Compound; Space group; Case; Method; Ionization potential [eV]
C6H6O8N4F4; P21/c; (100) surface; r2SCAN+rVV10; 7.59
(2 0 1)-oriented monoclinic Sb3 Se4 surface; C2/m, #12; -; r2SCAN+D4; 4.91